First-principles data

Calculations on C49 ZrSi2 with r2SCAN meta-GGA yield an elastic constant C33 of 297 GPa, an elastic constant C44 of 110 GPa and an elastic constant C66 of 114 GPa.